Calculated properties

The (100) face of Ga2Pd2La (P4/nmm, no. 129) (d_slab = 8.8 Å) was studied in DFT (r2SCAN), where its surface energy per unit area equals 1.16 J m-2.

Within DFT (LDA), the (001) surface of CdO (Fm-3m) (16.5 Å film) (remark: doubtful: it includes the strain energy of another functional's geometry) is found to have a surface energy per unit area of 0.89 J m-2. Experiment gives CdO (Fm-3m) a mean surface energy of 0.5 J/m² (rough surface enthalpy from heat of dissolution of powder, heat of solution calorimetry).

Within DFT (r2SCAN), the (100) surface of HfTi2N (Cmmm) (9.1 Å film) is found to have a mean distance to the closest neighbouring atom of 2.101 Å, a separation of the film's two opposite outermost atomic planes of 7.095 Å and a minimum interatomic distance of 2.048 Å.

A neutral Si-on-Sn antisite (next to 1 Ge, 1 Si and 2 Sn) in Sn5Ge4Si3 (Cm) (36-atom cell, from the pure elements) was studied in OFR2 (remark: doubtful: it includes the strain energy of another functional's geometry), where its ΔEf equals -0.23 eV.

The (101) surface of Hf4RhCu (P4/mmm) (12.2 Å film) was studied in DFT (r2SCAN), where its near-Fermi-level density of states (DOS, window half-width ≈ 0.2 eV) equals 0.730 states/eV per atom.

A neutral La vacancy defect in Pt2Ir2La2P3 (I-4m2, no. 119) (relative to the pure elements, supercell of 36 atoms) was studied in PET-MAD-S 1.6 (machine-learned potential), where its ΔEf equals 4.13 eV.

Co2FeB (Pna2_1, no. 33) was studied in SCAN+rVV10 (remark: doubtful: it includes the strain energy of another functional's geometry), where its ΔEf equals -0.17 eV/atom.

Within DFT (LDA), the (11-20) surface of ScAlN2 (P3m1) (8.3 Å film) is found to have an EA of 2.46 eV.

Ni2TaSi2 (Fmmm, no. 69) was studied in hybrid DFT (HSE06), where its near-Fermi-level density of states (DOS, window half-width ≈ 0.4 eV) equals 0.288 states/eV per atom.

SnGaNiSiO6 (R3, no. 146) was studied in HSE12, where its total magnetic moment per atom equals 0.10 Bohr magnetons per atom.

MoTiHfC2N (Imm2, no. 44) was studied in hybrid DFT (HSE06), where its theoretical band gap equals 0.00 eV.

The (11-20) face of WTaN2 (P3m1, no. 156) (d_slab = 7.5 Å) was studied in MACE-MPA-0 (machine-learned potential) (remark: doubtful: the cells may differ in a second way, such as a distortion that only some of them made, so their differences needn't come from the stated change), where its surface energy per unit area equals 1.09 J m-2.